Q: What does r2SCAN+rVV10 give for the band of the twist of CH2 bonded to C and N (mixed with the rock of CH3 bonded to C; 3 modes per cell) at the reacting site after the step O-H* + Hf(NEtMe)4 → O-Hf(NEtMe)3* + HNEtMe on a-SiO2 terminated by OH at an areal density of 4.1 nm⁻² (A_cell = 1.5 nm²) (remark: not checked against measurements; one small patch, and a learned potential made the glass; the product may have lower forms)?
A: The infrared intensity I⊥ (per cell, field perpendicular to the surface plane) is 8.5 km/mol.

Task: estimate the rev-vdW-DF2 result for the band of the symmetric C-H stretch of CH3 bonded to Ge (one mode per cell) at the reacting site after the step SiH3CH3(g) → SiH3* + CH3* (at neighbouring atoms of two dimers in one row (bare Ge and bare Ge)) on Si (001) (2×1 phase, H-capped elsewhere) (A_cell = 2.4 nm²) (remark: not checked against measurements; the product may have lower forms).
Answer: infrared intensity I⊥ (per cell, field perpendicular to the surface plane) 2.7 km/mol

Q: What does rev-vdW-DF2 give for the band of the antisymmetric N-H stretch of NH2 bonded to Si (one mode per cell) at the reacting site after the step N-H* + MoF6 → N-MoF5* + HF on β-Si3N4(0001) with 6.0 NH2 and 6.0 NH per nm² (1.5 nm² cell) (remark: not checked against measurements; the product may have lower forms)?
A: The infrared intensity I⊥ (per cell, field perpendicular to the surface plane) is 0.2 km/mol.

Q: What does GGA-PBEsol give for the band of the umbrella of CH3 bonded to O (mixed with the C-C stretch of CH bonded to two C; one mode per cell) at the reacting site after the step O-H* + Hf(MeCp)2Me(OMe) → O-Hf(MeCp)2(OMe)* + CH4 on hydroxylated α-Al2O3(0001) surface with 15.3 bridging OH groups per nm² (A_cell = 1.4 nm²) (remark: not checked against measurements; the product may have lower forms)?
A: The infrared intensity I⊥ (per cell, field perpendicular to the surface plane) is 0.6 km/mol.

Q: What does rev-vdW-DF2 give for the band of the Hf-O stretch of OH bonded to Hf (mixed with the motion of the slab's own bonds; one mode per cell) at the reacting site before the step O-H* + HfBr4 → O-HfBr3* + HBr on hydroxylated monoclinic HfO2(-111), with 2.3 terminal OH and 2.3 bridging OH per nm² (1.3 nm² cell) (remark: not checked against measurements; less sure, as it couples to atoms that were held)?
A: The infrared intensity I⊥ (per cell, field perpendicular to the surface plane) is 22 km/mol.

Task: estimate the GGA-PBEsol result for the band of the bend of GeH bonded to three Ge (2 modes per cell) at the reacting site after the step SiH3* → SiH* + H2(g) (at two bonded surface atoms (Ge-SiH3 and Ge-H)) on H-terminated Ge(110) (apart from the reaction site) (A_cell = 1.4 nm²) (remark: not checked against measurements; the product may have lower forms).
Answer: infrared intensity I⊥ (per cell, field perpendicular to the surface plane) 0.9 km/mol